Computed values

1. InP, P–Be defect pair (P_{In}–Be_{In}), defect charge of +1: r2SCAN Bader charge of one P atom 1.2 Å from the defect center -0.63 e, Bader charge of one P atom 2.1 Å from the defect center 0.05 e, q_Bader(P) at 3.0 Å from the defect centre (mean of 2 atoms, lower-valued of 2 distinct sets there) -1.06 e, Bader charge on a single P atom at 3.0 Å from the defect centre, the higher of 2 distinct values there -0.55 e, Bader charge of one P atom 3.1 Å from the defect center -0.55 e, avg. Bader charge (2 In sites, 3.4 Å from defect center) 0.82 e